Simulation summary

* cadmium tin oxide (Cd2SnO4) in Pbam, Zr-on-Sn substitution, 1 in 4: DFT-HSE06 calculated largest eigenvalue gap in the neighborhood of the Fermi level 2.367 eV, calculated highest occupied to lowest unoccupied eigenvalue gap 2.367 eV